When a surface Si atom (bonded to 3 N, and to F of the adsorbate; 0.4 Å below the adsorbate-free surface's top heavy atom) beside intact adsorbed hexafluorobutadiene on bare (0001)-oriented β-Si3N4 surface (areal coverage of 0.67 per square nanometer) is calculated with r²SCAN ΔSCF on r²SCAN+rVV10 geometries (remark: its lab check passed, but had no case like this; the surface is metastable, as it has a lower form; at best metastable, as a reacted form is lower), the core-level Si 2p3/2 binding energy (from the vacuum level of the adsorbate-free surface, calibrated to one measured line) is 108.91 eV, the core-level Si 2p3/2 binding-energy shift (relative to the substrate's own line) is 2.10 eV, the initial-state part of the Si 2p3/2 shift (relative to the substrate's own line) is 2.04 eV and the final-state (screening) part of the Si 2p3/2 shift (relative to the substrate's own line) is 0.06 eV.